First-principles data

otherwise clean Si(001)-2×1, reaction CH3* + H* → CH4(g) (recombinative desorption) at facing atoms of two dimer rows (Ge-CH3 and Ge-H), 2.36 nm² cell | transition-state theory on HSE06-D3(BJ)//r2SCAN+rVV10 (remark: r2SCAN+rVV10 missed its lab check on barriers; a bare dimer is flat rather than buckled in some state; a state with two lone dangling bonds may have a lower, spin-polarized form) | decadic logarithm of the kinetic constant for passing over the barrier, k in s⁻¹, at 400 °C -4.3 | decadic logarithm of the kinetic constant for passing over the barrier, k in s⁻¹, at 600 °C -0.2 | decadic logarithm of the kinetic constant for passing over the barrier, k in s⁻¹, at 800 °C 2.3 | decadic logarithm of the kinetic constant for passing over the barrier, k in s⁻¹, at 1000 °C 4.0